At the B2GP-PLYP-D3(BJ)//ωB97X-D3(BJ) level, the gas-phase dissociative ionization e⁻ + ScCl3(PMe3) → ScCl3 + PMe3⁺ + 2 e⁻ (remark: not checked against measurements) shows a thermochemical threshold energy at 0 K of 9.41 eV. At the DD-PBE0 on HSE06 geometries level, Ir incorporated on the Ge sublattice in rutile GeO2 (space group P42/mnm) (charge 0, spin 1/2, about D2h symmetry, nucleus: Ge with 6 O at 1.88 to 1.91 Å, 3.44 Å from the atom with the most spin, mean of 4 alike) shows a quadrupole coupling eQVzz/h of ⁷³Ge of 15.4 MHz and a net spin on the atom (in its Voronoi cell) of 0.000 electrons. At the G0W0@ωB97X-D3(BJ)//ωB97X-D3(BJ) level, gaseous WCl5(NH2) (name: amidopentachlorotungsten) (remark: not checked against measurements) shows a binding energy of occupied level 7 (counted from the highest, with levels of like energy grouped) of 13.2 eV, a binding energy of occupied level 8 (counted from the highest, with levels of like energy grouped) of 13.3 eV, a binding energy of occupied level 9 (counted from the highest, with levels of like energy grouped) of 14.0 eV, a binding energy of occupied level 10 (counted from the highest, with levels of like energy grouped) of 14.6 eV, a binding energy of occupied level 11 (counted from the highest, with levels of like energy grouped) of 15.2 eV and a binding energy of occupied level 12 (counted from the highest, with levels of like energy grouped) of 16.3 eV. According to r²SCAN, an O atom (bonded to 4 In at 2.15 to 2.36 Å) in amorphous oxide of In and Ga in the atomic ratio 3:1 (defect-free, quenched sample 7) (remark: such values missed their lab check; a learned potential made the glass) has a quadrupole coupling C_Q of ¹⁷O of 2.33 MHz and a field-gradient asymmetry η of 0.82. At the DD-r2SCAN level, O on N's site in wurtzite AlN (space group P63mc) (net spin 0 μB at charge +1 and 1 μB at charge 0) (remark: one charge is never the lowest (negative U)) shows a mass-weighted displacement ΔQ between the charge states (+1/0) of 1.98 amu^½ Å and a largest displacement of an atom between the charge states (+1/0) of 0.24 Å. According to HSE, O on C's site with added H near the interface of nitrided SiO2 on the polar faces of 4H-SiC (6.8 Å into the 4H-SiC from interface 1, the Si face, (0001), of 4H-SiC against nitrided SiO2) (remark: one site in one model; the passivant doesn't stay bonded at the defect) has a net spin moment (charge state 0) of 1 μB and a largest Hirshfeld spin of one atom, on Si (charge state 0) of 0.29 μB. At the GGA-PBEsol level, a rock-salt CaO supercell with 2 of its 16 Ca atoms replaced by Mg (one quasi-random cell, stress-free, space group Fmmm) (remark: not checked against measurements) shows a lowest zone-center optical phonon (32-atom cell, no LO-TO splitting) of 144 cm-1 and a highest zone-center optical phonon (32-atom cell, no LO-TO splitting) of 502 cm-1. At the PBEsol on HSE06 geometries level, F on O's site next to a vacancy of O in hexagonal La2O3 (space group P-3m1) (charge -1, spin 1, on the O site with 6 La at a mean 2.73 Å and the O site with 4 La at a mean 2.39 Å, about Cs symmetry, nucleus: La with 7 O at 2.36 to 2.78 Å, 5.37 Å from the atom with the most spin, mean of 2 alike) shows a net spin on the atom (in its Voronoi cell) of 0.026 electrons.